1. bare (0001) face of ruthenium, reaction [C2H3O2]* + HfCpCl3 → Cl* + [C2H3O2]Hf(C5H5)Cl2* (HfCpCl3 = trichloro(cyclopentadienyl)hafnium) at a full inhibitor layer of acetic acid (bound by AcOH → C2H3O2* + ½ H2; 7.6 per nm²), 1.57 nm² surface unit cell, gas-phase pressure of 10 Pa: transition-state theory on r2SCAN+rVV10 (remark: not checked against measurements; a higher saddle may lie on the way; a product has no bond to the surface, and might desorb; with estimated vibrations) lg(r_net / s⁻¹) per site, competing pathways excluded, T = 150 °C -25.7, lg(r_net / s⁻¹) per site, competing pathways excluded, T = 250 °C -21.2, lg(r_net / s⁻¹) per site, competing pathways excluded, T = 350 °C -18.1
2. β-phase Si3N4(0001) covered by 6.0 OH and 6.0 NH per nm², reaction O-H* + MoO2Br2 → O-MoOBr2(OH)*, 1.50 nm² surface unit cell, gas-phase pressure of 10 Pa: transition-state theory on HSE06-D3(BJ)//r2SCAN+rVV10 (remark: r2SCAN+rVV10 missed its lab check on sticking probabilities; a lower path may exist; the product can fall back, so it assumes a further step that takes 1 s; the slab has a lower form; with estimated vibrations) lg(r_net / s⁻¹) per site, competing pathways excluded, T = 150 °C -6.0, lg(r_net / s⁻¹) per site, competing pathways excluded, T = 250 °C -6.7, lg(r_net / s⁻¹) per site, competing pathways excluded, T = 350 °C -7.8, lg(r_net / s⁻¹) per site, competing pathways excluded, T = 450 °C -8.6